First-principles data

With rMGGAC, we obtain for Sr2GaNbO6 (I4/m, No. 87) (remark: doubtful) a CBM effective mass of 1.46 mₑ.
Calculations on baddeleyite-type TaNO with r2SCAN-L yield a calculated band gap E_g of 2.11 eV. As measured, it has a band gap of 2.5 eV (approximate value).
With rigid-ion Morse (force field), we obtain for Mg4ZnO5 (I4/mmm, No. 139) (ε_biax = -1.2% in the (001) plane) an elastic strain energy of 2.941 meV/atom and a half-trace of the in-plane stress tensor (compression negative) of -4.295 GPa.
With PBEsol+SOC, we obtain for Ni2CoGa (F-43m, No. 216) a net magnetization of 0.43 μB per atom.
With vdW-DF, we obtain for Hf2N2Se (P63/mmc) (remark: doubtful: it includes the strain energy of another functional's geometry) a relative energy vs. the P-3m1 polymorph of -9.62 meV/atom.
Calculations on CsScSeTe (R3m, No. 160) with hybrid DFT (HSE06) yield a calculated E_g (direct) of 2.264 eV.
With DFT (r2SCAN), we obtain for AuAlI4 (I-4, No. 82) a volume per atom of 39.9 Å^3/atom.
With DFT (PBEsol), we obtain for TiTaNbIr (F-43m, No. 216) (ε_biax = -0.5% in the (001) plane) (remark: without LO-TO splitting) a top zone-centre optical mode of 265 cm^-1.
With DFT (r2SCAN), we obtain for scheelite-type lutetium orthovanadate (I41/a, No. 88) a lowest optical-branch frequency at the BZ center (negative for an imaginary mode) of 113.8 cm^-1, a mean κ_lat (T = 300 K) of 6.189 W m⁻¹ K⁻¹, a phonon thermal conductivity κ_ph in the plane normal to c at room temperature of 6.625 W m⁻¹ K⁻¹, a lattice thermal conductivity in the c direction at room temperature of 5.318 W m⁻¹ K⁻¹ and a Tr(κ_L)/3 at room temperature with zero isotopic mass variance of 6.192 W m⁻¹ K⁻¹. In experiments on LuVO4 (I41/amd), the thermal conductivity is 8 W/(m K) (single crystal, along c, undoped, approximate literature average). In experiments on LuVO4 (zircon type, I41/amd), the thermal conductivity is 9.77 W/(m K) (along c).
With r2SCAN0, we obtain for Ba2YAg5S6 (C2/m, No. 12) a calculated E_g (direct) of 3.196 eV.
Calculations on Ti3Mg2 (R-3m, No. 166) (ε_biax = -1.6% in the (0001) plane) with MACE-MPA-0 (machine-learned potential) (remark: without LO-TO splitting) yield a top zone-centre optical mode of 280 cm^-1.
With r2SCANh, we obtain for TlPbGaBr6 (P3) a calculated band gap E_g of 3.19 eV.
Calculations on orthorhombic perovskite lanthanum gallate with hybrid DFT (HSE06) yield a calculated E_g (direct) of 5.609 eV. In the lab, it shows a band gap of 4.4 eV (orthorhombic perovskite).
Calculations on TiMoSi3C5 (P3m1) with vdW-DF3-opt2 yield a volume per atom of 11.4 Å^3/atom.
Calculations on Al4BAs4Sb (R3m, No. 160) with SevenNet-0 (machine-learned potential) (remark: without LO-TO splitting) yield a top zone-centre optical mode of 523 cm^-1.
With hybrid DFT (HSE06), we obtain for In2SeBr2Cl2 (Fmmm) a volume per atom of 34.2 Å^3/atom.